Calculated properties

Q: What does LDA give for the NbOI$_2$-type NbOCl$_2$ monolayer (at +4% biaxial strain, in a form with the cell's two metals shifted opposite ways, on the polar form's lattice) (remark: not checked against measurements)?
A: The relative energy (polar phase set to zero) is 12.21 meV per 8-atom cell.